DFT results

| formula | symmetry | method | centre of the most intense infrared absorption band [cm^-1] | infrared intensity IIR of the strongest IR-active phonon [km/mol] | total integrated IR intensity [km/mol] | highest polar longitudinal optical phonon frequency [cm^-1] |
|---|---|---|---|---|---|---|
| LuCuO3 | Pnma | r2SCAN | 399 | 438 | 2627 | 675 |